First-principles data

Li4Ni3Sn(PO4)4 in No. 6 by r²SCAN+U → mean atomic volume 10.7 Å³ per atom
BaZnS2 in No. 62, carriers: electrons by HSE06 → HSE06 conduction-band effective mass in the light-mass direction 0.31 m_e, HSE06 conduction-band effective mass in the heavy-mass direction 0.83 m_e, electron density-of-states effective mass (HSE06) 0.49 m_e, assured m*_DOS,e (HSE06) 0.49 m_e, electron Fermi-surface complexity factor calculated with the HSE06 hybrid functional 1.1, assured Fermi surface complexity factor for electrons from HSE06 1.1
V5GeSi2(103) in No. 140 by r²SCAN → surface energy γ 2.62 J m-2
La5Si4(221) in No. 92 by r²SCAN → surface energy γ 0.97 J m-2
chalcopyrite LiGaTe2 in I-42d by an optimally tuned hybrid with spin-orbit coupling → calculated band gap 2.60 eV [experiment: band gap = 2.31 eV (chalcopyrite)]
pyrochlore Y2Ti2O7 by the study of doping limits (r²SCAN, against HSE06's band edges) → E_C − E_F at the n-type doping limit 0.42 eV, p-type doping limit above the VBM 1.56 eV, doping limit (lesser of n-type and p-type) 0.42 eV
Ba12La7ScTi8Nb8O60 in No. 156 by r²SCAN → magnetic moment per atom 0.00 μ_B/atom
Be7Cd8SnGe16P32 in No. 82 by r²SCANh → crystallographic density D_x 4.15 g/cm³, energy above the lowest-energy combination of other phases 77 meV atom⁻¹
Li2PdO3 in No. 12 by r²SCAN+rVV10 → mean atomic volume 8.9 Å³ per atom
LaGaOSe2 in No. 29 by DD-r²SCANH with spin-orbit coupling → DD-r2SCANH minimum direct gap minus fundamental gap 0.00 eV
WRu3Si2(001) in No. 123 by RPA, on RPBE's structures → CO adsorption energy E_ads calculated within the random-phase approximation (RPA) -0.70 eV
NaBC in No. 194 by the study of doping limits (r²SCAN+rVV10, against HSE06's band edges) → E_C − E_F at the n-type doping limit 0.81 eV, p-type doping limit above the VBM -0.25 eV